Calculated properties

crystal, space group, case, theory, result
cubic GaN, "F4̄3m, cubic", "B_Ga at the (111) intrinsic stacking fault, charge state 0", r²SCAN, Bader charge on B at the site closest to the fault plane 2.19 e; nearest-neighbor distance of B on the site nearest the fault plane 1.667 angstrom; Bader charge of B far from the fault 2.19 e; B nearest-neighbour distance far from the fault plane 1.662 angstrom; relaxation volume far from the fault -13.3 Å^3
InSb, F-43m, "B on In's site at the intrinsic stacking fault on (111), charge 0", r2SCAN (VASP), Bader charge on B at the site closest to the fault plane -0.3 e; distance from B on the site closest to the fault plane to its nearest Sb neighbor 2.382 angstrom; off-site shift Δr(B) at the site closest to the fault 0.03 angstrom; Bader charge of B far from the fault -0.3 e; minimum B–Sb distance far from the fault plane 2.390 angstrom; distance of the B atom from its ideal site in the bulk-like region far from the fault 0.00 angstrom
Ru(0001) slab with an ordered (2×2) overlayer of O adatoms in threefold hcp positions (¼ monolayer), -, "B atom (bonded to 3 F, and to O of the surface) of intact adsorbed BF3, adsorption density 0.99 nm⁻²", r2SCAN on r2SCAN+rVV10 geometries, "B Bader charge (ground state) 2.45 e; final-state partial charge on B from Bader analysis, including the charge of the core hole 2.24 e; increase in the adsorbate's Bader electron population with the core hole (an overestimate of the charge transfer) 0.60"
orthorhombic TiSi, "Pnma, orthorhombic", "B bound to the Ti vacancy, 3 Si and 6 Ti around the B atom, Si of the host moved out of lattice position", r²SCAN, B Bader charge -1.80 e; V_Bader(B) 13.4 Å^3